First-principles data

amorphous InGaZnO4 of low density (5.53 g/cm³), O atom (bonded to 1 In, 2 Ga and 1 Zn; 2.67 Å from the defect) at an O vacancy (charge +2; the missing O was bonded to 2 In and 2 Ga; nearest metals In at 2.3 Å, Ga at 2.5 Å, In at 2.6 Å, Ga at 3.0 Å and Ga at 3.3 Å) by r2SCAN (remark: such values missed their lab check; a learned potential made the glass) → ¹⁷O quadrupole coupling constant (C_Q) 2.37 MHz, quadrupole asymmetry parameter η 0.84